Computed values

PBEsol run on TaW₂MoCo₂ (space group Fmm2) finished: electronic density of states near the Fermi level (within about 0.2 eV) = 0.937 states/eV per atom, G_Hill = 138.0 GPa, VRH Young's modulus = 357.7 GPa, orientationally averaged unscreened plasma frequency = 3.306 eV, product of resistivity and electron mean free path, averaged over directions = 12.74 10⁻¹⁶ Ω m², Voigt-Reuss-Hill Poisson ratio ν_VRH = 0.296
mBEEF run on AgIn₂ (space group P4/nmm) finished: calculated energy gap = 0.00 eV; vs experiment: AgIn2 (C16, I4/mcm): band gap = 0 eV (a metal, no gap)
PBEsol run on ZnN₆ (space group C2) finished: static dielectric constant = 5.1
r²SCAN run on Ru₅RhAl₆ (space group P4/mmm) finished: V/N = 13.2 Å³ per atom